First-principles data

Formula & Symmetry & Theory & Mean W-site bond distance (CN = 6) [Å] \\
\hline
monoclinic AuWSe$_4$ & P2/m & r2SCAN & 2.532 \\